wurtzite-derived Mg₂SbN₃; DFT-r2SCAN (remark: without LO-TO splitting); highest phonon wavenumber at q = 0 (without LO–TO splitting): 741 1/cm